First-principles data

amorphous ternary oxide containing indium and gallium in a mole ratio of 2 to 1, In atom (with a share of the trapped electrons; neighbours O at 2.15, 2.15, 2.23, 2.25 and 2.33 Å; nearest metal In at 3.07 Å; 2.63 Å from the defect) at interstitial H (charge -1; as a hydroxyl; nearest metals In at 2.6 Å, In at 2.6 Å, Ga at 2.8 Å, Ga at 2.9 Å and In at 2.9 Å); r2SCAN (remark: a learned potential made the glass; it may ionize in a larger cell; metals trap two of the electrons, and in HSE06 such forms are almost never as stable as charge +1; includes a lasting rearrangement of the glass); s-electron gain inside the atomic sphere vs. the same atom with no defect 0.06
amorphous Ga-Zn oxide (Ga:Zn = 2:1), Ga atom (with a share of the trapped electrons; neighbours O at 1.88, 1.94, 2.11 and 2.24 Å; nearest metal Ga at 2.46 Å; 1.87 Å from the defect) at an O vacancy (charge 0; the missing O was bonded to 3 Ga; nearest metals Ga at 1.5 Å, Ga at 1.9 Å, Ga at 2.2 Å, Ga at 3.1 Å and Zn at 3.4 Å); r2SCAN (remark: a learned potential made the glass; includes a lasting rearrangement of the glass); s-electron gain inside the atomic sphere vs. the same atom with no defect 0.09
amorphous 1:1:2 indium-gallium-zinc oxide, Zn atom (with a share of the trapped electrons; neighbours O at 1.97, 2.05 and 2.12 Å; nearest metal In at 2.60 Å; 2.46 Å from the defect) at interstitial H (charge -1; as a hydroxyl; nearest metals Zn at 2.5 Å, Zn at 2.5 Å, Zn at 2.7 Å, Ga at 2.8 Å and In at 3.1 Å); r2SCAN (remark: a learned potential made the glass; it may ionize in a larger cell; metals trap two of the electrons, and in HSE06 such forms are almost never as stable as charge +1; includes a lasting rearrangement of the glass); s-electron gain inside the atomic sphere vs. the same atom with no defect 0.10
amorphous InGaZnO4 with a low mass density of 4.75 g cm⁻³, In atom (with a share of the trapped electrons; neighbours O at 2.12, 2.13, 2.25, 2.28 and 2.37 Å; nearest metal In at 2.80 Å; 2.38 Å from the defect) at an O vacancy with one H 3.0 Å away (charge -1; as H on metal; the missing O was bonded to 2 In and 1 Zn; the metals nearest to the vacant site are In at 1.4 Å, In at 2.4 Å, Zn at 2.6 Å, Ga at 3.1 Å and In at 3.7 Å); r2SCAN (remark: a learned potential made the glass; metals trap two of the electrons, and in HSE06 such forms are almost never as stable as charge +1); s-electron gain inside the atomic sphere vs. the same atom with no defect 0.07
amorphous ternary oxide containing indium and gallium in a mole ratio of 1 to 2, Ga atom (with a share of the trapped electrons; neighbours O at 1.87, 1.97 and 2.11 Å; nearest metal In at 2.64 Å; 1.78 Å from the defect) at an O vacancy (charge 0; the missing O was bonded to 2 In and 1 Ga; nearest metals In at 1.6 Å, Ga at 1.8 Å, In at 2.7 Å, Ga at 3.0 Å and Ga at 3.3 Å); r2SCAN (remark: a learned potential made the glass); s-electron gain inside the atomic sphere vs. the same atom with no defect 0.12
amorphous 2:3:1 indium-gallium-zinc oxide, Ga atom (with a share of the trapped electrons; neighbours O at 1.83, 1.90 and 1.90 Å; nearest metal In at 2.59 Å; 2.18 Å from the defect) at an O vacancy (charge 0; the missing O was bonded to 2 In, 1 Ga and 1 Zn; nearest metals In at 1.9 Å, Ga at 2.2 Å, Zn at 2.4 Å, In at 2.8 Å and Ga at 3.5 Å); r2SCAN (remark: a learned potential made the glass); s-electron gain inside the atomic sphere vs. the same atom with no defect 0.09
amorphous 5:1:6 indium-gallium-zinc oxide, Ga atom (with a share of the trapped electrons; neighbours O at 1.91, 1.93 and 1.98 Å; nearest metal Zn at 2.42 Å; 1.71 Å from the defect) at an O vacancy with one H 2.0 Å away (charge -1; as H on metal; the missing O was bonded to 1 In, 1 Ga and 1 Zn; the metals nearest to the vacant site are Zn at 1.6 Å, Ga at 1.7 Å, In at 2.3 Å, Zn at 3.4 Å and In at 3.4 Å); r2SCAN (remark: a learned potential made the glass; it may ionize in a larger cell; metals trap two of the electrons, and in HSE06 such forms are almost never as stable as charge +1); s-electron gain inside the atomic sphere vs. the same atom with no defect 0.13
amorphous 1:4:1 indium-gallium-zinc oxide, Ga atom (with a share of the trapped electrons; neighbours O at 1.88, 1.95 and 1.97 Å; nearest metal In at 2.91 Å; 1.35 Å from the defect) at an O vacancy with one H 2.6 Å away (charge -1; as H on metal; the missing O was bonded to 1 In and 2 Ga; the metals nearest to the vacant site are Ga at 1.4 Å, In at 1.9 Å, Ga at 2.1 Å, Zn at 3.1 Å and Ga at 3.4 Å); r2SCAN (remark: a learned potential made the glass; metals trap two of the electrons, and in HSE06 such forms are almost never as stable as charge +1); s-electron gain inside the atomic sphere vs. the same atom with no defect 0.14
amorphous 10:1:1 indium-gallium-zinc oxide, In atom (with a share of the trapped electrons; neighbours O at 2.04, 2.29, 2.41 and 2.55 Å; nearest metal In at 2.98 Å; 2.51 Å from the defect) at interstitial H (charge -1; as a hydroxyl; nearest metals In at 2.5 Å, In at 2.6 Å, In at 2.7 Å, In at 2.7 Å and In at 3.0 Å); r2SCAN (remark: a learned potential made the glass; it may ionize in a larger cell; metals trap two of the electrons, and in HSE06 such forms are almost never as stable as charge +1; includes a lasting rearrangement of the glass); s-electron gain inside the atomic sphere vs. the same atom with no defect 0.23
amorphous 3:2:1 indium-gallium-zinc oxide, Zn atom (with a share of the trapped electrons; neighbours O at 1.97, 1.99 and 2.21 Å; nearest metal Ga at 2.34 Å; 2.04 Å from the defect) at an O vacancy (charge 0; the missing O was bonded to 1 In, 1 Ga and 2 Zn; nearest metals Ga at 1.7 Å, Zn at 2.0 Å, In at 2.4 Å, Zn at 2.5 Å and Ga at 3.2 Å); r2SCAN (remark: a learned potential made the glass); s-electron gain inside the atomic sphere vs. the same atom with no defect 0.09
amorphous In-Zn oxide (In:Zn = 2:1), In atom (with a share of the trapped electrons; neighbours O at 2.07, 2.11 and 2.15 Å; nearest metal In at 2.94 Å; 3.76 Å from the defect) at an O vacancy holding one H (charge -1; as H on metal; the missing O was bonded to 3 In and 1 Zn; nearest metals In at 1.8 Å, In at 2.3 Å, Zn at 2.7 Å, In at 3.7 Å and In at 3.8 Å); r2SCAN (remark: a learned potential made the glass; it may ionize in a larger cell; metals trap two of the electrons, and in HSE06 such forms are almost never as stable as charge +1); s-electron gain inside the atomic sphere vs. the same atom with no defect 0.20
amorphous ternary oxide containing indium and gallium in a mole ratio of 3 to 1, In atom (with a share of the trapped electrons; neighbours O at 2.12, 2.15, 2.19 and 2.23 Å; nearest metal In at 2.91 Å; 5.06 Å from the defect) at an O vacancy holding one H (charge -1; as H on metal; the missing O was bonded to 3 In and 1 Ga; nearest metals In at 1.9 Å, In at 2.0 Å, Ga at 2.1 Å, In at 2.7 Å and Ga at 3.7 Å); r2SCAN (remark: a learned potential made the glass; it may ionize in a larger cell; metals trap two of the electrons, and in HSE06 such forms are almost never as stable as charge +1); s-electron gain inside the atomic sphere vs. the same atom with no defect 0.09
amorphous 3:1:1 indium-gallium-zinc oxide, In atom (with a share of the trapped electrons; neighbours O at 2.09, 2.10 and 2.11 Å; nearest metal In at 2.74 Å; 2.12 Å from the defect) at an O vacancy (charge 0; the missing O was bonded to 3 In and 1 Zn; nearest metals In at 1.8 Å, In at 2.1 Å, Zn at 2.4 Å, In at 2.4 Å and Ga at 2.9 Å); r2SCAN (remark: a learned potential made the glass); s-electron gain inside the atomic sphere vs. the same atom with no defect 0.10